DFT-PBEsol predicts that SrCu2As2 [I4/mmm] has a ρλ along the c-axis of 16.20 10⁻¹⁶ Ω m².

rev-vdW-DF2 gives CdSnSbBi [Pmm2] (-1% biaxial strain parallel to (100)) an average volume per atom of 28.4 Å³ per atom.

DFT-PBEsol gives MgZnSe2 [P3m1] an E_form of -0.92 eV per atom.

MACE-MPA-0 (machine-learned potential) predicts that TiTaNb2Co8 [R3m] (remark: without LO-TO splitting) has a maximum zone-center phonon frequency (no LO-TO splitting) of 337 1/cm.

DFT-PBEsol predicts that CrMoB8 [C2/m] has an average volume per atom of 7.9 Å³ per atom.

DFT-r2SCAN predicts that B2NP [P3m1] has a θD from the mean sound velocity of 1255 K.

rVV10 gives hexagonal MoTe2 (+3.6% strain along the [1-100] axis, no transverse cell relaxation) a lowest zone-center optical phonon frequency (negative if imaginary) of 20.27 1/cm.

PET-OMat-S (machine-learned potential) predicts that K2Hg3Pb2S8 [C2] has an average volume per atom of 31.0 Å³ per atom.